{"formula": "[Ce(C3H2O4)3(H2O)2]³⁻ in aqueous solution", "case": "distorted square antiprismatic, doublet, ligand bound by 6 carboxyl O; ligand, in any protonation state: malonate", "xc": "B3LYP-D4/C-PCM with no outer waters", "O–H distance for the bond involving the most positive hydrogen atom [angstrom]": 0.970, "E_ZPE [kJ/mol]": 543.9, "coordination number of cerium": 8}
{"formula": "[Mg(C2HO4)(H2O)4]+ (solvent: water)", "case": "octahedral, singlet, ligand bound by 2 carboxyl O, protonated at carboxyl O; ligand, in any protonation state: oxalate", "xc": "B3LYP-D4/C-PCM with no outer waters", "O–H distance for the bond involving the most positive hydrogen atom [angstrom]": 0.982, "E_ZPE [kJ/mol]": 354.5, "coordination number of magnesium": 6}
{"formula": "[Ti(C2O4)(H2O)4]+ (solvent: water)", "case": "octahedral, doublet, ligand bound by 2 carboxyl O; ligand, in any protonation state: oxalate", "xc": "B3LYP-D4/C-PCM with no outer waters", "O–H distance for the bond involving the most positive hydrogen atom [angstrom]": 0.972, "E_ZPE [kJ/mol]": 325.5, "coordination number of titanium": 6}
{"formula": "aqueous species WF(OH)4(H2O)⁻", "case": "octahedral, triplet", "xc": "B3LYP-D4/C-PCM with no outer waters", "O–H distance for the bond involving the most positive hydrogen atom [angstrom]": 0.972, "E_ZPE [kJ/mol]": 203.3, "coordination number of tungsten": 6}
{"formula": "aqueous [Fe(C6H5N3)2(H2O)4]³⁺", "case": "octahedral, sextet, ligand bound by 2 ring N, protonated at ring N ×2; ligand, in any protonation state: benzotriazole", "xc": "B3LYP-D4/C-PCM with no outer waters", "O–H distance for the bond involving the most positive hydrogen atom [angstrom]": 0.974, "E_ZPE [kJ/mol]": 830.6, "coordination number of iron": 6}
{"formula": "aqueous species WCl5(H2O)⁻", "case": "octahedral, triplet", "xc": "B3LYP-D4/C-PCM with no outer waters", "remark": "a species may have a lower form", "O–H distance for the bond involving the most positive hydrogen atom [angstrom]": 0.974, "E_ZPE [kJ/mol]": 80.5, "coordination number of tungsten": 6}
{"formula": "[Sc(C3H2O4)(OH)(H2O)4](aq)", "case": "pentagonal bipyramidal, singlet, ligand bound by 2 carboxyl O; ligand, in any protonation state: malonate", "xc": "B3LYP-D4/C-PCM with no outer waters", "O–H distance for the bond involving the most positive hydrogen atom [angstrom]": 0.970, "E_ZPE [kJ/mol]": 428.6, "coordination number of scandium": 7}
{"formula": "aqueous [Ba(HO2)(H2O)8]⁺", "case": "capped square antiprismatic, singlet, ligand bound by 1 OH, protonated at coordinated O; ligand, in any protonation state: peroxide", "xc": "B3LYP-D4/C-PCM with no outer waters", "O–H distance for the bond involving the most positive hydrogen atom [angstrom]": 0.970, "E_ZPE [kJ/mol]": 529.8, "coordination number of barium": 9}